monoclinic HfO2 (space group P21/c), Mg on Hf's site next to a vacancy of O, charge -1, spin 1/2, on the O site with 3 Hf at a mean 2.08 Å, about C1 symmetry, nucleus: Hf with 7 O at 2.05 to 2.25 Å, 3.38 Å from the atom with the most spin by DD-PBE0 on HSE06 geometries (remark: hardly checked against measurements for such a metal; the orbital term is left out, and may be large; the isotropic part lacks core polarization) => A_iso(¹⁷⁷Hf) 20.4 MHz, dipolar ¹⁷⁷Hf hyperfine coupling constant T (A∥ = a_iso + 2T) 0.48 MHz